Computed values

At the r²SCAN+U level, orthorhombic Ba$_4$Mn$_3$O$_{10}$ in Cmce (evaluated at temperature T = 300 K) shows a percentage ratio of third-order to harmonic forces under classical thermal sampling of 15, a percentage contribution of four-phonon processes to the scattering of heat-carrying phonons of 8 and a percentage contribution of tunneling to thermal conductivity of 13.

At the r²SCAN+U level, hexagonal Fe$_3$(BO$_3$)F$_3$ in P6$_3$/m (evaluated at temperature T = 600 K) shows a percentage ratio of third-order to harmonic forces under classical thermal sampling of 25, a percentage contribution of four-phonon processes to the scattering of heat-carrying phonons of 15 and a percentage contribution of tunneling to thermal conductivity of 23.

At the DFT-r2SCAN level, trigonal CaMg$_2$As$_2$ in P$\bar{3}$m1 (evaluated at temperature T = 600 K) shows a percentage ratio of third-order to harmonic forces under classical thermal sampling of 26, a percentage contribution of four-phonon processes to the scattering of heat-carrying phonons of 12 and a percentage contribution of tunneling to thermal conductivity of 4.

At the DFT-r2SCAN level, beta-magnesium arsenide in P$\bar{3}$m1 (evaluated at temperature T = 300 K) shows a percentage ratio of third-order to harmonic forces under classical thermal sampling of 20, a percentage contribution of four-phonon processes to the scattering of heat-carrying phonons of 15 and a percentage contribution of tunneling to thermal conductivity of 11.